intermetallic Pt8Li (I4/mmm), on the lattice of Pt8Cu / hybrid DFT (HSE06) / near-Fermi-level density of states (DOS, window half-width ≈ 0.2 eV): 0.620 states/eV per atom
zirconium tantalum cobalt silicide ZrTaCoSi2 (I-4m2) / mBEEF / near-Fermi-level density of states (DOS, window half-width ≈ 0.2 eV): 0.479 states/eV per atom / spin polarization around the Fermi energy: 3.07 % / largest local magnetic moment (spin contribution): 1.442 Bohr magnetons
GeH3Cl (chlorogermane) (Cmc2_1), at 4 GPa / DFT (LDA) / electron effective mass: 0.46 m₀
BAlN2 (Pca2_1), +1.5% biaxial strain in the (001) plane / TPSS / volume per atom: 8 A^3/atom
RbIrF6 (rubidium hexafluoroiridate(V)) (R-3m) / DFT (PBEsol) (remark: doubtful: two programs disagree under PBEsol) / 589 nm reflectivity: 9.926 % / index of refraction n for 589 nm light: 1.920 / index of refraction n for 193 nm light: 2.309 / k (193 nm): 0.332
silver manganese fluoride AgMnF3 (Pm-3m) / DFT (r2SCAN) (remark: doubtful) / formation enthalpy: -2.2 eV/atom
NbMoSe4 (Pmma) / r2SCAN+D3(BJ) / formation enthalpy: -0.9 eV/atom
zirconium vanadium carbide ZrV5C4 (P3m1), on the lattice of ZrTi5C4 / SCAN (remark: doubtful: a control may not isolate what it is meant to, or may not be quite as described) / near-Fermi-level density of states (DOS, window half-width ≈ 0.2 eV): 0.680 states/eV per atom